{"formula": "Ca5Ga", "sg": "P4/mmm", "case": "(110) surface, 10.6 Å film", "xc": "DFT (PBEsol)", "density of states within about 0.2 eV of the Fermi energy [states/eV per atom]": 1.027}
{"formula": "Ba1 Cd2 Rb2 S3 Se1", "sg": "No. 8", "xc": "DFT (PBEsol)", "enthalpy of mixing ΔH_mix from the C2/m end members Rb2BaCd2Se4 and Rb2BaCd2S4 [meV per atom]": 7.602}
{"formula": "Ge1 Ni1 Pd1", "sg": "No. 129", "case": "Al dopant on a Pd site (AlPd), 1 in 8", "xc": "DFT (r2SCAN)", "density of states within about 0.4 eV of the Fermi energy [states/eV per atom]": 0.375}
{"formula": "LaYAgCu", "sg": "F-43m", "xc": "PET-OMAD-S (machine-learned potential)", "remark": "without LO-TO splitting", "highest optical phonon frequency at Γ [cm^-1]": 128}
{"formula": "Mo2 S2 Se1 Te1", "case": "As dopant on a S site (AsS) (site 2 of 2) in a sheet, 12.5% As", "xc": "DFT (LDA)", "M_tot per cell [μ_B]": 0.973, "maximum local spin moment [μ_B]": 0.301}
{"formula": "Al2 Ti3", "sg": "No. 166", "case": "Nb dopant on a Ti site (NbTi) (next to 7 Al and 7 Ti), 1 in 21", "xc": "PET-OMat-S (machine-learned potential)", "ΔE_sub [eV]": 0.2}
{"formula": "C1 Co3 Cu1 La1", "sg": "No. 191", "case": "P dopant on a C site (PC), 1 in 6", "xc": "HSEsol", "density of states within about 0.4 eV of the Fermi energy [states/eV per atom]": 0.343}
{"formula": "Au1 Cl1 Te2", "sg": "No. 8", "case": "(010) surface plane, 6.0 Å film", "xc": "hybrid DFT (HSE06)", "remark": "doubtful: it includes the strain energy of another functional's geometry", "surface energy γ [J/m2]": 0.3}
{"formula": "Pt1 Sc1 Sn1", "case": "(110)-cut slab, about 9 Å thick, with Au for the outermost Pt", "xc": "DFT (PBEsol)", "density of states within about 0.2 eV of the Fermi energy [states/eV per atom]": 0.879}
{"formula": "Ni4 Pd4 Pt1", "sg": "No. 139", "case": "neutral interstitial O (O_{i}), 27-atom cell", "xc": "DFT (r2SCAN)", "density of states within about 0.4 eV of the Fermi energy [states/eV per atom]": 0.843, "spin polarization around the Fermi energy [%]": -65.36, "M_tot per cell [μ_B]": 17.08, "maximum local spin moment [μ_B]": 1.111}
{"formula": "In3 Zn2", "sg": "No. 127", "case": "(100) surface plane, 10.8 Å film", "xc": "vdW-DF3-opt2", "remark": "doubtful: it includes the strain energy of another functional's geometry", "surface energy γ [J/m2]": 0.6}
{"formula": "Ca2 La3 Sn3", "sg": "No. 193", "case": "neutral La vacancy (VLa), 32-atom cell, from the pure elements", "xc": "r2SCAN+rVV10", "remark": "doubtful: it includes the strain energy of another functional's geometry", "formation energy [eV]": 2.7}
{"formula": "Cs1 K1 Na2 Te2", "sg": "No. 12", "case": "Hg dopant on a Na site (HgNa), 1 in 8", "xc": "hybrid DFT (HSE06)", "remark": "doubtful: it includes the strain energy of another functional's geometry", "ΔE_sub [eV]": 1.8}
{"formula": "Co6 Mn1 P4", "sg": "No. 187", "case": "neutral P vacancy (VP) (6-fold site), 33-atom cell", "xc": "DFT (r2SCAN)", "density of states within about 0.4 eV of the Fermi energy [states/eV per atom]": 0.451, "spin polarization around the Fermi energy [%]": -23.09, "M_tot per cell [μ_B]": 19.51, "maximum local spin moment [μ_B]": 3.998}
{"formula": "La4Ag3Sn", "sg": "I4/mmm", "case": "(100) surface, 13.5 Å film", "xc": "DFT (PBEsol)", "surface energy γ [J/m2]": 0.8}
{"formula": "Ag2 Cl3 Rb1", "sg": "No. 71", "xc": "DFT (r2SCAN)", "theoretical E_gap [eV]": 1.9}
{"formula": "F2 Fe2 O1 S2 Sr2", "sg": "No. 139", "case": "neutral O self-interstitial (O_{i}), 36-atom cell", "xc": "hybrid DFT (HSE06)", "remark": "doubtful", "M_tot per cell [μ_B]": 32}
{"formula": "Nb1 Sn1 Ta1", "sg": "No. 107", "case": "neutral Nb vacancy (VNb), 27-atom cell, from the pure elements", "xc": "SevenNet-l3i5 (machine-learned potential)", "formation energy [eV]": 1.2}
{"formula": "Pb4CdSeS2Te2", "sg": "C2/m", "xc": "SevenNet-0 (machine-learned potential)", "transverse acoustic velocity vT in polycrystalline form [km s⁻¹]": 1.388, "Debye temperature (elastic) [K]": 150.4}
{"formula": "Au8 Ga2 Sc1", "sg": "No. 12", "xc": "DFT (PBEsol)", "shortest nearest-neighbor distance [angstrom]": 2.703}
{"formula": "TaNbCrFe", "sg": "P4mm", "case": "(110) surface, 8.6 Å film", "xc": "DFT (r2SCAN)", "density of states within about 0.2 eV of the Fermi energy [states/eV per atom]": 0.814, "spin polarization around the Fermi energy [%]": 6.22, "maximum local spin moment [μ_B]": 2.503}
{"formula": "P2 Pd1 S6", "sg": "No. 5", "case": "2D sheet, 2 layers", "xc": "HSE06+D3", "electron affinity χ [eV]": 5.3}
{"formula": "O5 Ta2", "sg": "No. 59", "case": "Y dopant on a Ta site (YTa), 25% Y", "xc": "HISS", "theoretical widest band gap in the vicinity of the Fermi level [eV]": 3.772, "theoretical energy separation between the highest filled and lowest empty states [eV]": 3.772, "experimental value": "undoped O5 Ta2 (phase not stated): band gap 3.85 eV (crystalline)"}
{"formula": "Al9 Nb2 Ta1", "sg": "No. 12", "case": "(100) surface plane, 12.8 Å film", "xc": "TASK", "E_vac − EF [eV]": 3.9}
{"formula": "okayamalite (Ca2B2SiO7)", "case": "(100) surface plane, 10.6 Å film", "xc": "hybrid DFT (HSE06)", "theoretical minimum direct energy gap [eV]": 6.124}
{"formula": "La3In2Ga", "sg": "P-3m1", "case": "(10-10) surface, 9.4 Å film", "xc": "hybrid DFT (HSE06)", "remark": "doubtful: it includes the strain energy of another functional's geometry", "surface energy γ [J/m2]": 0.9}
{"formula": "Ta5WMo6", "sg": "Immm", "case": "neutral Mo vacancy (next to 7 Ta and 1 W), 24-atom cell", "xc": "DFT (PBEsol)", "density of states within about 0.4 eV of the Fermi energy [states/eV per atom]": 0.727}
{"formula": "Au1 In2 Pd1", "sg": "No. 225", "xc": "DFT (r2SCAN)", "cell parameter a [angstrom]": 6.682, "crystal density [g/cm^3]": 11.87, "mean NN distance [angstrom]": 2.893, "shortest nearest-neighbor distance [angstrom]": 2.893}
{"formula": "Ca1 Nb1 O3", "sg": "No. 161", "xc": "DFT (r2SCAN)", "average volume per atom [Å³ per atom]": 12}
{"formula": "F1 La1 O3 Se1", "sg": "No. 11", "case": "(010) surface plane, 14.7 Å film", "xc": "DFT (PBEsol)", "remark": "doubtful: the cells may differ in a second way, such as a distortion that only some of them made, so their differences needn't come from the stated change", "electron affinity χ [eV]": 2.6}
{"formula": "Ir", "case": "(311) surface plane, 10.4 Å film", "xc": "DFT (r2SCAN)", "density of states within about 0.2 eV of the Fermi energy [states/eV per atom]": 1.083}
{"formula": "ZrNb3C3", "sg": "R3m", "case": "(11-20) surface, 4.7 Å film", "xc": "DFT (r2SCAN)", "E_vac − EF [eV]": 3.4}